Calculated properties

The neutral F vacancy (VF) (site 1 of 3) in a sheet of Ge$_{2}$SnF$_{8}$ (33-atom cell, from the pure elements) was studied in DFT (PBEsol), where its defect formation energy equals 4.05 eV.
Within DFT (PBEsol), Rh on the Ir site (RhIr) in W$_{2}$Ir$_{3}$Co$_{3}$ in P$\bar{6}$m2 (16.7% Rh) is found to have a DOS within ~0.4 eV of E$_{F}$ of 0.738 states/eV per atom, a DOS spin polarization near E$_{F}$ of 1.53 %, a total magnetization of the cell of 2.793 μ_B and a maximum local spin moment of 0.549 μ_B.
Within r2SCAN meta-GGA, Hf on the W site (HfW) in Ta$_{3}$W in P4/mmm (1 in 8) is found to have a length of lattice vector a of 4.634 Å, a lattice parameter c of 3.276 Å, a doped-site bond distance d$_{avg}$, averaged over the 8 nearest neighbours of 2.910 Å and a ΔV/V (per-atom volumes) of 1.119 %.
A (0 0 1) slab of MgY$_{2}$S$_{3}$ in I4/mmm (8.2 Å film) was studied in HSE03, where its DOS within ~0.2 eV of E$_{F}$ equals 0.494 states/eV per atom.